{"formula": "PtAu2", "sg": "P-3m1", "case": "face: (0 0 1)", "xc": "r²SCAN+rVV10", "mean surface energy of the equilibrium shape [J/m²]": 1.54, "flatness of the equilibrium shape": 1.06, "elongation of the equilibrium shape": 1, "sphericity of the equilibrium shape": 0.94, "formation energy of a 5 nm particle [eV per atom]": 0.212, "share of the equilibrium shape on {0001} [%]": 18}